[r2SCAN+rVV10] cubic CdBi2 in Pa-3: theoretical band-gap energy = 0.00 eV
[HSE06] rhombohedral VO(OH) in R3m: theoretical band-gap energy = 2.84 eV